compound & symmetry & system & functional & result \\
\hline
AlInPAs & R3m & +1.6% biaxial strain in the (11-20) plane, other dimensions held & PBE & avg. NN distance r$_{NN}$ 2.477 Å; smallest first-neighbour distance of indium 2.576 Å; longest In–neighbour distance in the first coordination sphere 2.708 Å \\
AlScO$_3$ perovskite & Pnma & (001) in-plane biaxial strain of -1.2% & PBE & calculated E$_g$ 4.59 eV \\